Computed values

r2SCAN+rVV10 run on Ba6AsP2S (#14) finished: average QTAIM charge of Ba = 1.21 e, average QTAIM charge of As = -1.87 e, average QTAIM charge of P = -1.94 e, average QTAIM charge of S = -1.51 e
r2SCAN run on calcium palladium germanide Ca3Pd2Ge3 (#63) finished: average QTAIM charge of Ca = 1.37 e, average QTAIM charge of Pd = -0.94 e, average QTAIM charge of Ge = -0.75 e
r2SCAN run on platinum vanadium sulfide PtV4S8 (#194) finished: average QTAIM charge of Pt = 0.42 e, average QTAIM charge of V = 1.43 e, average QTAIM charge of S = -0.77 e
r2SCAN run on Ca-Ag-Bi compound Ca4AgBi (#15) finished: average QTAIM charge of Ca = 1.20 e, average QTAIM charge of Ag = -2.42 e, average QTAIM charge of Bi = -2.38 e
r2SCAN run on ordered Sr0.5Ca1.5Pt (#26) finished: average QTAIM charge of Sr = 1.23 e, average QTAIM charge of Ca = 1.26 e, average QTAIM charge of Pt = -2.50 e
r2SCAN run on manganese iron arsenide Mn3FeAs4 (#10) finished: average QTAIM charge of Mn = 0.86 e, average QTAIM charge of Fe = 0.58 e, average QTAIM charge of As = -0.79 e
r2SCAN+rVV10 run on (NH4)2SnP4O13 (#2) finished: average QTAIM charge of N = -1.17 e, average QTAIM charge of H = 0.51 e, average QTAIM charge of Sn = 2.73 e, average QTAIM charge of P = 3.87 e, average QTAIM charge of O = -1.53 e
r2SCAN run on LiBiBO3 (#2) finished: average QTAIM charge of Li = 0.90 e, average QTAIM charge of Bi = 1.30 e, average QTAIM charge of B = 2.40 e, average QTAIM charge of O = -1.54 e
r2SCAN run on Y-Mg compound YMg2 (#62) finished: average QTAIM charge of Y = 0.93 e, average QTAIM charge of Mg = -0.46 e
r2SCAN+rVV10 run on cesium thallium niobium sulfide Cs2TlNbS4 (#12) finished: average QTAIM charge of Cs = 0.83 e, average QTAIM charge of Tl = 0.58 e, average QTAIM charge of Nb = 1.91 e, average QTAIM charge of S = -1.04 e
r2SCAN run on Ca-Ag-In compound CaAg2In3 (#71) finished: average QTAIM charge of Ca = 1.38 e, average QTAIM charge of Ag = -0.70 e, average QTAIM charge of In = 0.00 e
r2SCAN+U run on sodium thallium cerium bromide Na2TlCeBr6 (#146) finished: average QTAIM charge of Na = 0.88 e, average QTAIM charge of Tl = 0.72 e, average QTAIM charge of Ce = 2.00 e, average QTAIM charge of Br = -0.75 e
r2SCAN+rVV10 run on Mn(C4H4N2)2(SeCN)2 (#12) finished: average QTAIM charge of Mn = 1.54 e, average QTAIM charge of C = 0.59 e, average QTAIM charge of N = -1.38 e, average QTAIM charge of H = 0.11 e, average QTAIM charge of Se = -0.01 e
r2SCAN run on Sr-Pd-Zn compound Sr2Pd5Zn5 (#47) finished: average QTAIM charge of Sr = 1.39 e, average QTAIM charge of Pd = -0.67 e, average QTAIM charge of Zn = 0.11 e
r2SCAN run on SrCu2Si (R-3m) finished: average QTAIM charge of Sr = 1.34 e, average QTAIM charge of Cu = -0.42 e, average QTAIM charge of Si = -0.51 e
r2SCAN run on Ca-Au-Bi compound Ca5Au4Bi (#123) finished: average QTAIM charge of Ca = 1.38 e, average QTAIM charge of Au = -1.42 e, average QTAIM charge of Bi = -1.22 e